Calculated properties

DFT-r2SCAN gives an O atom (bonded to 2 Ga and 1 Zn; 1.69 Å from the defect) at interstitial H (charge -1; as a hydroxyl; nearest metals Zn at 2.4 Å, Zn at 2.4 Å, Zn at 2.5 Å, In at 2.7 Å and Ga at 2.8 Å) in glassy InGaZnO$_4$ (remark: such values missed their lab check; a learned potential made the glass; metals trap two of the electrons, and in HSE06 such forms are almost never as stable as charge +1; includes a lasting rearrangement of the glass; the sign means little, as η is near 1) a ¹⁷O QCC (C_Q) of -3.68 MHz and an asymmetry parameter η of the electric field gradient tensor of 0.91.